First-principles data

rutile FeF2 in P42/mnm, on the lattice of MnF2 | DFT (PBEsol) | magnetization M 0.00 Bohr magnetons per atom; vs experiment: FeF2 (amorphous): saturation moment per atom 1.3 μB (film, approximate; saturated at high field, below 21 K, magnetization)
CoNi<sub>2</sub> in P-3m1, [1-100], [0001] shear strain component = +6.75% | r2SCAN meta-GGA | magnetization M 1.07 Bohr magnetons per atom
ordered Mn<sub>3</sub>Sn<sub>0.5</sub>Ge<sub>0.5</sub> in P4/mmm, +1.5% [100] uniaxial strain, lateral dimensions fixed | DFT (PBE) (remark: not the ground state) | magnetization M 1.64 Bohr magnetons per atom
TiCrN<sub>2</sub> in P4/mmm, -1.2% (110) biaxial strain | optB86b-vdW | magnetization M 0.59 Bohr magnetons per atom
Mg<sub>4</sub>V<sub>2</sub>O<sub>9</sub> in P-3c1 | PBE+U | magnetization M 0.00 Bohr magnetons per atom
Mn<sub>2</sub>Zn<sub>2</sub>Ga<sub>2</sub>O<sub>7</sub> in P6<sub>3</sub>/mmc | PBE+U | magnetization M 0.77 Bohr magnetons per atom
NiClI in R3m | B3LYP | magnetization M 0.67 Bohr magnetons per atom
Na2Li3NiF8 in C2/m | r2SCAN meta-GGA | magnetization M 0.07 Bohr magnetons per atom
CrSbO4 in Cmcm | DFT (PBEsol) (remark: not the ground state) | magnetization M 0.48 Bohr magnetons per atom
Ru<sub>2</sub>FeTa in Fm-3m | r2SCAN meta-GGA | magnetization M 1.18 Bohr magnetons per atom
MgCoO<sub>2</sub> in P4/mmm | AM05 | magnetization M 0.39 Bohr magnetons per atom
anti-ThCr2Si2-type Er<sub>2</sub>BiO<sub>2</sub> | rSCAN | magnetization M 1.14 Bohr magnetons per atom
hexagonal rubidium iron chloride (RbFeCl3) in P6_3/mmc, +1% isotropic strain within the (0001) plane | HSEsol | magnetization M 0.80 Bohr magnetons per atom
rhombohedral titanium bismuth iron oxide (TiBiFe2O6) in R3, uniaxial strain ∥ [0001]: -2.4%, transverse dimensions constant | DFT (PBEsol) | magnetization M 0.00 Bohr magnetons per atom
Li2Co2O3 in P43212 | PBE+U | magnetization M 0.00 Bohr magnetons per atom
Sr3VMoO7 in I4mm | r2SCAN meta-GGA (remark: doubtful) | magnetization M 0.01 Bohr magnetons per atom
VWS4 in P-3m1 | PBE+D3(BJ) | magnetization M 0.13 Bohr magnetons per atom
Hf<sub>4</sub>CrN<sub>5</sub> in I4/m, -1% (001) biaxial strain | DFT (PBE) | magnetization M 0.25 Bohr magnetons per atom
Bi<sub>2</sub>RuFeO<sub>6</sub> in Pmm2 | MS2 (remark: doubtful) | magnetization M 0.33 Bohr magnetons per atom
RuCoNi<sub>2</sub> in Cc | r2SCAN meta-GGA | magnetization M 1.01 Bohr magnetons per atom
La<sub>3</sub>TiAl<sub>2</sub>O<sub>9</sub> in P4/mmm | DFT (PBE) | magnetization M 0.05 Bohr magnetons per atom
CuVP<sub>2</sub>O<sub>8</sub> in P2<sub>1</sub>/m | r2SCAN meta-GGA | magnetization M 0.00 Bohr magnetons per atom
VCo<sub>6</sub>Sn<sub>2</sub>Ge<sub>4</sub> in P6/mmm | DFT (PBE) | magnetization M 0.16 Bohr magnetons per atom
CrTiZrN3 in Imm2, +1% biaxial strain in the (001) plane | DFT (PBEsol) | magnetization M 0.36 Bohr magnetons per atom